- Ba2MgCdAu4Zn4 (space group No. 12): GGA-PBEsol volume 21.9 Å3/atom
- Cs2ZnF5 (space group No. 123), (001) plane strained biaxially by +2%: HSE energy difference ΔE with respect to the unstrained lattice 1.873 meV/atom, average in-plane normal stress (+ tensile, − compressive) 0.608 GPa